Computed values

Compound	System	Theory	Bader atomic charge q(Hf) in the electronic ground state [e]	Final-state Bader charge of Hf, including the core-hole charge [e]
HfO2(001) (monoclinic, hydroxylated, bridging OH at 7.6 nm⁻²)	surface Hf atom (bonded to 7 O; 1.5 Å below the surface's top heavy atom; one of 4 alike)	r²SCAN on r²SCAN+rVV10 geometries	2.65	2.79